{"formula": "theta-copper dialuminide", "sg": "I4/mcm", "case": "Ta substitutional on Cu", "xc": "RPBE", "remark": "not checked against measurements", "lowest principal elastic dipole moment (positive sign: defect expands the lattice) [eV]": 8.1, "P2, elastic dipole tensor eigenvalue with P1 ≤ P2 ≤ P3 (positive for expansion) [eV]": 8.1, "P1 (elastic dipole principal values ordered P1 ≥ P2 ≥ P3, positive for dilatation of the crystal) [eV]": 9.2}
{"formula": "amorphous oxide with a metal composition of In:Ga:Zn = 3:1:1", "case": "In atom (bonded to 5 O; 3.76 Å from the defect) at interstitial H (charge -1; as H on metal; nearest metals In at 1.8 Å, Ga at 1.8 Å, In at 3.1 Å, Ga at 3.1 Å and In at 3.4 Å)", "xc": "LAK on r²SCAN geometries", "remark": "such values missed their lab check, which had only other elements; a learned potential made the glass; usually not the lowest form at this charge", "¹¹⁵In nuclear quadrupole coupling constant (C_Q) [MHz]": 179}
{"formula": "hydroxylated m-ZrO₂(-111) with 4.5 × 10¹⁴ bridging OH/cm²", "case": "reaction O-[C5H13O2Si]* + MoO2Cl2 → O-MoOCl2(O[C5H13O2Si])* at a full inhibitor layer of trimethoxy(propyl)silane (bound by Si(nPr)(OMe)3 + H* → SiC5H13O2* + CH4O; 2.3 per nm²), surface cell area 1.33 nm²", "xc": "HSE06-D3(BJ)//r²SCAN+rVV10", "remark": "not checked against measurements; from a constrained structure, not a true saddle; the true top may be higher", "TS energy relative to separated reactants [eV]": 0.31, "transition-state energy relative to the adsorbed state [eV]": 0.80}
{"formula": "clean platinum (111) surface", "case": "reaction C5H14NSi* + H2O → SiMe3(NMe2) + OH* at a full inhibitor layer of (dimethylamino)trimethylsilane (bound by SiMe3(NMe2) → SiC5H14N* + ½ H2; 1.8 per nm²), surface cell area 1.67 nm²", "xc": "RPBE//r²SCAN+rVV10", "remark": "r2SCAN+rVV10 missed its lab check on layers' densities and losses", "transition-state energy relative to the adsorbed state [eV]": 1.61, "TS energy relative to separated reactants [eV]": 1.81, "E(adsorbed products) − E(separated reactants) [eV]": 0.95, "E(separated products) − E(separated reactants) [eV]": -0.10, "ΔE_des (gaseous product) [eV]": -1.05}